the lithium gold bismuth chloride LiAu₂BiCl₆ (R3̄) was studied in GGA-PBEsol, where its calculated band gap equals 2.17 eV.
Within PET-MAD-S 1.6 (machine-learned potential), ScRhCu₂ intermetallic (P4/mmm) is found to have a shear modulus (Hill average) of 69.40 GPa, a Young's modulus (Hill average) of 179.2 GPa, an elastic constant C11 of 215.9 GPa, an elastic constant C12 of 121.2 GPa, an elastic constant C13 of 100.7 GPa and an elastic constant C33 of 209.2 GPa.
the barium molybdenum oxide Ba₃MoO₆ (R3̄) was studied in r²SCAN+rVV10, where its calculated band gap equals 2.77 eV.
Al3BP3As (Pmm2) (+0.75% biaxial strain in the (001) plane) was studied in optB86b-vdW, where its volume equals 18.9 Å³/atom.
Within HSE12s+SOC, Hg3STe2 (P3m1) (remark: doubtful: the k-points may have missed a band edge, or a crossing of bands) is found to have a calculated band gap of 0.36 eV.
Within HSE, WV₂Ru₅ intermetallic (Fmm2) is found to have a volume of 13.6 Å³/atom.
Au₉CdIn₂ intermetallic (P3̄m1) was studied in MACE-MPA-0 (machine-learned potential), where its bulk modulus equals 110 GPa.
Pd₂Sn₃ intermetallic (P3̄m1) was studied in MACE-MPA-0 (machine-learned potential), where its formation energy equals -0.37 eV/atom.
Within r²SCAN+SOC, Pb2SnSe2Te (P-3m1) (+4.5% biaxial strain in the (10-10) plane, other dimensions held) is found to have an energy relative to the unstrained cell of 38.01 meV/atom and a mean in-plane stress, positive in tension of 4.027 GPa.
InAl4N4As (R3m) was studied in MS2 (remark: doubtful), where its density of states within about 0.2 eV of the Fermi level equals 0.096 states/eV per atom.
B2 CoHf (in the CoIn lattice) was studied in HISS (remark: without LO-TO splitting), where its highest zone-center phonon frequency equals 172 cm-1.
Within DFT-LDA, the yttrium scandium indium nitride Y₃Sc₂InN₆ (C2/m) (remark: doubtful: it includes the strain energy of another functional's geometry) is found to have a formation energy of -1.82 eV/atom.